First-principles data

cubic calcium fluoride, F vacancy defect (Vac_F), net magnetization 0 μB (q = +1), 1 μB (q = 0); DD-r2SCAN; generalised configuration coordinate offset ΔQ between the +1 and 0 charge states: 3.57 amu^½ Å; largest shift in atomic position between the relaxed +1 and 0 charge states: 0.24 Å
As_Ga substitutional defect near the HfO₂/GaAs(110) interface, 1.1 Å deep in GaAs, measured from interface 2 (lower (110) face of GaAs against HfO₂), 3 As + 1 O neighbours; HSE (remark: one site in one model; one charge is only metastable; includes a wider rearrangement of the stack; the defect moves or rebonds away from this site; not converged with the cell's size; this method missed its lab check; includes rebonding); mass-weighted structural difference between the equilibrium geometries in charge states -2 and -4: 12.9 amu^½ Å
interstitial O near the interface of amorphous Al2O3 on amorphous InGaZn4O7, 0.1 Å into the amorphous Al2O3 from interface 1, bonded to 2 O at charge +2, bonded to 2 Al + 3 Zn at charge -2; HSE (remark: one site in one model; a metastable level; not converged with the cell's size; its depth differs with its charge; this method missed its lab check; includes rebonding); mass-weighted structural difference between the equilibrium geometries in charge states +2 and +1: 19.4 amu^½ Å
monoclinic ZrO2 (P21/c), Mg on Zr's site, net spin 1 μB at charge -1 and 0 μB at charge -2; DD-r2SCAN (remark: one charge is never the lowest (negative U)); generalised configuration coordinate offset ΔQ between the -1 and -2 charge states: 2.56 amu^½ Å; largest shift in atomic position between the relaxed -1 and -2 charge states: 0.18 Å
rhombohedral lanthanum aluminate, O-site N (N_O), net magnetization 1 μB (q = 0), 0 μB (q = -1); DD-r2SCAN; generalised configuration coordinate offset ΔQ between the 0 and -1 charge states: 2.57 amu^½ Å; largest shift in atomic position between the relaxed 0 and -1 charge states: 0.11 Å
monoclinic hafnium oxide (P2₁/c, no. 14), interstitial W atom (Wᵢ), net magnetization 1 μB (q = -3), 0 μB (q = -4); r²SCAN (remark: one charge is never the lowest (negative U); one charge would lose its carrier to a band); generalised configuration coordinate offset ΔQ between the -3 and -4 charge states: 6.61 amu^½ Å; largest shift in atomic position between the relaxed -3 and -4 charge states: 0.40 Å
MgO (Fm-3m), Re on Mg's site, net spin 1 μB at charge +4 and 2 μB at charge +3; DD-r2SCAN (remark: an unsure charge correction); generalised configuration coordinate offset ΔQ between the +4 and +3 charge states: 1.07 amu^½ Å; largest shift in atomic position between the relaxed +4 and +3 charge states: 0.09 Å
HfSiO4 (I41/amd), Cu on Hf's site, net spin 2 μB at charge -1 and 1 μB at charge -2; HSE; generalised configuration coordinate offset ΔQ between the -1 and -2 charge states: 3.41 amu^½ Å; largest shift in atomic position between the relaxed -1 and -2 charge states: 0.35 Å
cubic carbon (Fd3̄m, no. 227), Y substitutional (Y_C), net magnetization 1 μB (q = 0), 0 μB (q = -1); DD-r2SCAN; generalised configuration coordinate offset ΔQ between the 0 and -1 charge states: 2.96 amu^½ Å; largest shift in atomic position between the relaxed 0 and -1 charge states: 0.29 Å
Si2N2O (Cmc21), N on O's site, net spin 1 μB at charge 0 and 0 μB at charge -1; r²SCAN; generalised configuration coordinate offset ΔQ between the 0 and -1 charge states: 1.61 amu^½ Å; largest shift in atomic position between the relaxed 0 and -1 charge states: 0.28 Å
wurtzite aluminum nitride (P6₃mc, no. 186), vacancy-C pair (Vac_Al–C_N), spin-polarized, total moment 1 μB at charge state +1 and 0 μB at charge state 0, not the lowest-energy structure but a metastable one at charge state +1; DD-r2SCAN (remark: it has rearranged away from the named sites; one charge is never the lowest (negative U); the same atoms are lower as another defect); generalised configuration coordinate offset ΔQ between the +1 and 0 charge states: 1.78 amu^½ Å; largest shift in atomic position between the relaxed +1 and 0 charge states: 0.19 Å
interstitial O near the Si₂N₂O/Si(001) interface, 0.6 Å from interface 2 into the Si, q = 0: bonded to 2 Si, q = -2: bonded to 2 Si; HSE (remark: one site in one model; one charge is only metastable; its rebonding leaves an atom further out short of a bond; the defect moves or rebonds away from this site; this method missed its lab check; includes rebonding); mass-weighted structural difference between the equilibrium geometries in charge states 0 and -2: 20.4 amu^½ Å